* α-ThSi2-type LaGe$_2$: r²SCAN elastic constant (C11) 88.3 GPa, elastic constant (C12) 56.0 GPa, elastic constant (C13) 61.5 GPa, elastic constant (C33) 93.6 GPa, elastic constant (C44) 11.5 GPa, elastic constant (C66) 40.7 GPa
* HfNb (P21/m): r²SCAN calculated band gap 0.00 eV [measured: HfNb (phase not stated): band gap = 0 eV (a metal, no gap)]
* Ba$_2$NiTe$_4$O$_{10}$Cl$_2$ (P$\bar{1}$, No. 2): r²SCAN+U bulk modulus 40 GPa
* Cs$_2$GeBr$_2$Cl$_4$ (I4/mmm, No. 139): r²SCAN+rVV10 shifted to the HSE06 gap calculated onset above band gap 0.50 eV, onset of direct absorption at 10 per μm 3.97 eV, direct absorption at 589 nm 0.00 per μm, efficiency of an ideal solar cell 0.5 μm thick by direct absorption 2.9 %